[HSE06 on r²SCAN geometries] amorphous mixed oxide of indium, gallium and zinc in the atomic proportions 1:4:1, O atom (bonded to 1 In and 2 Ga; 2.76 Å from the defect) at an O vacancy holding one H (charge -1; as H on metal; the missing O was bonded to 3 Ga; nearest metals Ga at 1.8 Å, Ga at 2.2 Å, Ga at 2.4 Å, Ga at 2.8 Å and Zn at 3.2 Å) (remark: such values missed their lab check; a learned potential made the glass; it may ionize in a larger cell; metals trap two of the electrons, and in HSE06 such forms are almost never as stable as charge +1): ¹⁷O quadrupolar coupling constant C_Q = 5.92 MHz
[r²SCAN] a-InGaZnO4 obtained at a quenching rate of 3 K ps⁻¹, O atom (neighbours Ga at 1.96 Å (which has 5 O), In at 2.16 Å (5 O), In at 2.19 Å (6 O), In at 2.21 Å (4 O); 2.52 Å from the defect) at an O vacancy holding one H (charge +1; as H on metal; the missing O was bonded to 3 Ga; nearest metals Ga at 1.6 Å, Ga at 2.1 Å, Ga at 2.7 Å, Ga at 2.8 Å and In at 3.3 Å) (remark: such values missed their lab check; a learned potential made the glass; includes a lasting rearrangement of the glass; the sign means little, as η is near 1): ¹⁷O quadrupolar coupling constant C_Q = 1.84 MHz, electric field gradient asymmetry parameter = 0.99
[LAK on r²SCAN geometries] amorphous mixed oxide of indium, gallium and zinc in the atomic proportions 3:2:1, O atom (bonded to 4 In; 3.47 Å from the defect) at interstitial H (charge -1; as H on metal; nearest metals In at 1.9 Å, In at 1.9 Å, Zn at 2.7 Å, In at 3.2 Å and In at 3.3 Å) (remark: such values missed their lab check; a learned potential made the glass; usually not the lowest form at this charge): ¹⁷O quadrupolar coupling constant C_Q = -1.91 MHz
[r²SCAN] amorphous mixed oxide of indium, gallium and zinc in the atomic proportions 10:1:1, O atom (bonded to 1 In and 2 Ga at 1.82 to 2.20 Å), sample 1, generated by quenching, no defect introduced (remark: such values missed their lab check; a learned potential made the glass): ¹⁷O quadrupolar coupling constant C_Q = 4.62 MHz, electric field gradient asymmetry parameter = 0.39
[HSE06 on r²SCAN geometries] amorphous In-Ga-O with In:Ga = 3:1, O atom (bonded to 2 In and 1 Ga at 1.82 to 2.34 Å), sample 4, generated by quenching, no defect introduced (remark: such values missed their lab check; a learned potential made the glass): ¹⁷O quadrupolar coupling constant C_Q = 5.04 MHz
[LAK on r²SCAN geometries] amorphous In-Ga-Zn oxide (In:Ga:Zn = 1:3:6), O atom (bonded to 1 Ga and 2 Zn at 1.82 to 1.92 Å), defect-free, quenched sample 1 (remark: such values missed their lab check; a learned potential made the glass): ¹⁷O quadrupolar coupling constant C_Q = 5.39 MHz
[HSE06 on r²SCAN geometries] amorphous In-Ga-O with In:Ga = 1:1, O atom (bonded to 3 In; 2.72 Å from the defect) at interstitial H (charge +1; as a hydroxyl; nearest metals Ga at 2.4 Å, In at 2.7 Å, Ga at 3.0 Å, Ga at 3.0 Å and In at 3.1 Å) (remark: such values missed their lab check; a learned potential made the glass): ¹⁷O quadrupolar coupling constant C_Q = 3.52 MHz
[r²SCAN with semicore states] amorphous mixed oxide of indium, gallium and zinc in the atomic proportions 5:1:3, O atom (bonded to 2 In, 1 Ga and 1 Zn at 1.84 to 2.28 Å), sample 1, generated by quenching, no defect introduced (remark: such values missed their lab check; a learned potential made the glass): ¹⁷O quadrupolar coupling constant C_Q = 1.88 MHz